First-principles data

| Crystal | Space group | Case | Functional | Result |
|---|---|---|---|---|
| AgFeSnSe4 | Imma | +1% biaxial strain in the (001) plane | HSEsol | largest on-site spin moment 1.371 μ_B |
| KFeO6I | P312 | at 5 GPa | rMGGAC | largest on-site spin moment 1.788 μ_B; median optical transition energy 5.743 eV |